Q: What does r2SCAN+rVV10 with HSE06 band edges give for 1L-HfS2 in contact with Ti(10-11) (remark: the sheet didn't stay whole; this method failed a lab check: a barrier's change between two contacts, against spectra)?
A: The Ec − EF at the interface is 0.515 eV and the EF − Ev at the interface is 1.54 eV.